crystal	space group	case	functional	remark	result
MgZn4S4O	Imm2	-	DFT (LDA)	-	calculated E_gap 1.34 eV
Li2AgAlN2	Pmn2_1	neutral interstitial Al (Al_i), 24-site supercell	DFT-PBE	-	largest displacement magnitude among host-lattice atoms 2.201 Å
PdAuSn8	C222	-	PET-OMat-S (machine-learned potential)	-	average volume per atom 25.7 Å3/atom
SrCu2Sb2(100) surface	P4/nmm	4.5 Å thick film	DFT-PBE	-	electronic density of states near the Fermi level (within about 0.2 eV) 0.396 states/eV per atom
Sn2CdSeTe2(010) surface	P2_1/m	8.8 Å thick film	DFT (LDA)	-	ionization potential (IP) 5.00 eV
NbMoN2	P-6m2	-	PBE+D2	doubtful: it includes the strain energy of another functional's geometry	heat of formation -0.75 eV/atom
IrRh2	P-3m1	(11-20) surface, 6.8 Å film	DFT-PBE	-	work function Φ 4.60 eV
Si3As4	P-43m	neutral As-on-Si antisite (As_Si), in the silicon-rich limit, using a cell of 28 atoms	PBE+D3(BJ)	doubtful: it includes the strain energy of another functional's geometry	formation energy 0.72 eV
InAlPAs(11-20) surface	R3m	6.2 Å thick film	PBE+D3(BJ)	-	CBM depth below vacuum 4.75 eV
SnPtSSe3	Pm	nanosheet, 2-layer slab	DFT-HSE06	-	calculated min. direct gap 1.677 eV
BeCl2	P-3m1	nanosheet, 3-layer slab	optB88-vdW	-	ionization potential (IP) 7.85 eV
PbV2O6	C2/m	nanosheet, 1 layer thick	DFT (LDA)	-	direction-averaged hole mass mh (harmonic mean) 3.637 m_0